Simulation summary

Y2NiSi2, (001) film, about 9 Å thick (on the ordered crystal's own axes)
functional: GGA-PBEsol
electron work function: 3.08 eV

SiTa in P213, (001) facet, 10.0 Å slab
functional: BEEF-vdW
electron work function: 4.31 eV

LaPd2Sb2Zr, slab cut parallel to the (11-20) plane, thickness ≈ 9 Å, indices referred to the ordered cell
functional: r²SCAN
electron work function: 3.67 eV

NiRhY3 in P21/m, (010) facet, 5.9 Å slab
functional: r2SCAN+rVV10
electron work function: 2.76 eV

Mg4Au5Al in P4/mmm, (101) surface, 12.7 Å film
functional: HSE
electron work function: 3.85 eV

CaCuGa2Pd in I-4m2, (100) facet, 8.5 Å slab
functional: r²SCAN
electron work function: 3.85 eV

K2NaZnF6 in Fm-3m, (110) surface, 11.7 Å film
functional: BEEF-vdW
electron work function: 7.86 eV

BRh2 in Pnnm, (001) facet, 9.4 Å slab
functional: r²SCAN
electron work function: 4.99 eV